DFT-HSE06 predicts that La2AgAuO4 [P-1] (+1% uniaxial strain along [010]) has a theoretical smallest direct gap of 3.032 eV, an energy difference ΔE with respect to the unstrained lattice of 0.405 meV per atom and a longitudinal stress in uniaxial tension (+) or compression (−) of 0.801 GPa.
rVV10 gives C₄H₂₀B₄Cl₂N₂O₆ [#2] a theoretical smallest direct gap of 3.837 eV.